First-principles data

| Compound | Symmetry | Method | Result |
|---|---|---|---|
| Ca2Mg6Zn3 | P-62m | r2SCAN | absorption of a small sphere in water (400 to 700 nm) 23 μm²/μm³; absorption of a small sphere in water (700 to 1350 nm) 2.0 μm²/μm³ |
| Cs2CuBr5 | I4mm | r²SCAN+rVV10 | hole mass (in the ab plane) 2.5 m_e; hole mass (along c) 1.5 m_e |
| Ca3Ni3Zn8 | Immm | r2SCAN | mean Bader basin volume (Ca) 13.5 Å³; mean Bader basin volume (Ni) 16.1 Å³; mean Bader basin volume (Zn) 18.6 Å³ |
| Ba6In2N | Fm-3m | r2SCAN | bulk modulus 20 GPa |
| Pr3Ni4Ge4 | Immm | r2SCAN | nearest neighbours (Ni–Ge) 2.38 Å; nearest neighbours (Ni–Ni) 2.38 Å; nearest neighbours (Pr–Ge) 3.16 Å; nearest neighbours (Pr–Ni) 3.16 Å |
| Pb7Fe7F34 | P-1 | r²SCAN+U shifted to the HSE06 gap | refractive index at long wavelengths 1.73; electronic permittivity 2.98; refractive index at 589 nm 1.76; birefringence at long wavelengths 0.024; birefringence at 589 nm 0.027; onset of direct absorption at 1 per μm 3.69 eV |
| ScGaS3 | Pnma | r2SCAN | field gradient Vzz (Sc) 1.37 ×10²¹ V/m²; field gradient's asymmetry (Sc) 0.20; quadrupole coupling size (Sc) 7.30 MHz; highest NQR line (Sc) 1.56 MHz; field gradient Vzz (Ga) 1.44 ×10²¹ V/m²; field gradient's asymmetry (Ga) 0.89 |
| Ba3Ni6V2O8(AsO4)4 | P1 | r²SCAN+U shifted to the HSE06 gap | onset of direct absorption at 1 per μm 4.56 eV; computed onset above band gap 0.01 eV; onset of direct absorption at 10 per μm 4.74 eV; direct absorption at 589 nm 0.00 per μm; efficiency of an ideal solar cell 0.5 μm thick by direct absorption 0.0 % |
| Hf2Rh | Fd-3m | r2SCAN | volume 19 Å³ per atom |
| Ba2Pd4ZnGa3 | P-4m2 | r2SCAN | mean Bader basin volume (Ba) 25.0 Å³; mean Bader basin volume (Pd) 23.2 Å³; mean Bader basin volume (Zn) 16.4 Å³; mean Bader basin volume (Ga) 17.6 Å³ |
| Y2TiMnSi2 | P-4m2 | r2SCAN | energy of formation -0.7 eV per atom |
| Sc2MgAg | P4/mmm | r2SCAN | unscreened plasma energy of free electrons 4.06 eV; least unscreened plasma energy over polarisations 3.44 eV; lowest plasmon 11.59 eV; plasmonic quality −ε1/ε2 at 633 nm 0.24; sunlight absorbed by an opaque piece 43 %; daylight through a 10 nm film 34 % |